ordered ZnGa1.5Al0.5In (C2/m) | PBEsol (remark: doubtful: the cell and its end members may not have kept one structure) | Zn2Ga3Al3–Zn2Ga3In3 mixing energy (Immm endmembers as reference): 31.80 meV per atom
ordered ZnGa1.5Al0.25In1.25 (C2/m) | MACE-MPA-0 (machine-learned potential) (remark: doubtful: the cell and its end members may not have kept one structure) | Zn2Ga3Al3–Zn2Ga3In3 mixing energy (Immm endmembers as reference): 22.24 meV per atom